{"compound": "gaseous SnH3(NiPr2)⁻", "system": "doublet, anion of: (diisopropylamido)trihydridotin", "method": "ωB97X-D3(BJ)", "remark": "the ion is at best metastable", "shortest Sn–H bond length (central atom to ligand) [angstrom]": 1.751, "largest Sn–H separation between centre and ligand [angstrom]": 1.877, "Sn–N interatomic distance [angstrom]": 2.299, "H-Sn-H bond angle (min.) [deg]": 95, "∠(H–Sn–H)_max [deg]": 102, "smallest H–Sn–N bond angle [deg]": 92}
{"compound": "CH4 on GaN(0001) with 75% of top Ga sites capped by OH and 25% by H2O", "system": "coverage 0.95 per nm², intact", "method": "HSE06-D3//r2SCAN+rVV10", "remark": "not checked against measurements; the slab has an unscreened polarization field; the surface is metastable, as it has a lower form", "electronic adsorption energy ΔE_ads, exothermic negative [eV]": -0.16}
{"compound": "the reaction O2* → 2 O* on Al-terminated RuAl(100)", "method": "rev-vdW-DF2", "remark": "this method missed its lab check; it probably has a faster way to split; the saddle is mainly another motion than the bond's breaking", "E_a from the adsorbed reactant [eV]": 0.05, "apparent activation energy relative to the gas-phase reactant [eV]": -3.38}
{"compound": "gaseous W(NH2)3", "system": "name: triamidotungsten", "method": "r2SCAN-D4//ωB97X-D3(BJ)", "remark": "not checked against measurements; a ground state's spin is unsure", "adiabatic ionisation potential (AIP) [eV]": 6.06}